First-principles data

## uncovered (0001) face of ruthenium, gain peak (mostly the scissor of NH2 bonded to two Ru) in the infrared difference spectrum (after less before, reacting groups only, field normal to the surface, 20 cm-1 line width) of the step NH3 → NH2* + H* (NH3 dissociates at a bond to H), 1.0 nm² surface cell
r²SCAN+rVV10 results
remark: such values missed their lab check in r2SCAN+rVV10; the product may have lower forms
harmonic vibrational wavenumber ν̃: 1551 cm^-1

## hydroxylated monoclinic HfO2(001) slab carrying 7.6 bridging OH groups per square nanometer, band of the bend of OH bonded to two Hf (the 2nd highest in wavenumber of 5 such; one mode per cell) at the reacting site after the step O-H* + HfCl4 → O-HfCl3* + HCl, 1.1 nm² surface cell
PBEsol results
remark: such values missed their lab check in r2SCAN+rVV10; the product may have lower forms
harmonic vibrational wavenumber ν̃: 1042 cm^-1

## β-phase Si3N4 (0001) surface with areal densities of 6.0 NH2/nm² and 6.0 NH/nm², band of the N-H stretch of hydrogen-bonded NH bonded to two Si (one mode per cell) at the reacting site after the step N-HfCl3* + NH3 → N-HfCl2(NH2)* + HCl (earlier: HfCl4 binds at N-H and loses Cl as HCl), 1.5 nm² surface cell
rev-vdW-DF2 results
remark: such values missed their lab check in r2SCAN+rVV10; the product may have lower forms
harmonic vibrational wavenumber ν̃: 2966 cm^-1

## monoclinic ZrO2 [P21/c], interstitial C, charge +4, C1 symmetry, local vibrational mode: the 3rd highest of 4, mostly of atoms other than the defect's C
HSE06 at r²SCAN's lattice results
remark: its lab check passed, but had no case like this; the structure may be metastable in r2SCAN
ω_harm: 1123 cm^-1

## a-SiO2 (4.1 OH/nm²), band of the O-H stretch of hydrogen-bonded OH bonded to Si (the 2nd highest in wavenumber of 3 such; one mode per cell) at the reacting site before the step O-H* + O-Hf(C5H5)(NMe2)2* → (O)2Hf(C5H5)(NMe2)* + HNMe2 (earlier: HfCp(NMe2)3 binds at O-H and loses NMe2 as HNMe2), 1.5 nm² surface cell
PBEsol results
remark: such values missed their lab check in r2SCAN+rVV10; one small patch, and a learned potential made the glass
harmonic vibrational wavenumber ν̃: 3139 cm^-1

## hydroxylated α-Al2O3(0001), with 15.3 bridging OH per nm², band of the antisymmetric Si-H stretch of SiH3 bonded to O (2 modes per cell) at the reacting site after the step O-H* + SiH3(NSi2H6) → O-SiH3* + disilazane, 1.4 nm² cell
r²SCAN+rVV10 results
remark: such values missed their lab check in r2SCAN+rVV10; the product may have lower forms
intensity-weighted mean harmonic frequency: 2176 cm^-1
Morse-estimated fundamental ν_01: 2097 cm^-1
harmonic wavenumber ν̃ of the deuterated analogue (D instead of H): 1569 cm^-1

## H-terminated Si(110) (apart from the reaction site), band of the antisymmetric deformation of SiH3 bonded to Si (2 modes per cell) at the reacting site before the step Si2H5* → SiH* + SiH4(g) (at two bonded surface atoms (Si-Si2H5 and Si-H)), 1.3 nm² surface cell
r²SCAN+rVV10 results
intensity-weighted mean harmonic frequency: 943 cm^-1
harmonic wavenumber ν̃ of the deuterated analogue (D instead of H): 676 cm^-1

## GaN, Al_{Ga}–N_{i} center, charge -1, C1 symmetry, local vibrational mode: the 5th highest of 8, in a phonon gap
r²SCAN results
remark: its lab check passed, but had no case like this
ω_harm: 429 cm^-1
harmonic LVM frequency (defect nitrogen as ¹⁵N instead of ¹⁴N): 427 cm^-1
harmonic frequency with ¹⁵N substituted for ¹⁴N at an N site 1.49 Å from the defect N atom: 425 cm^-1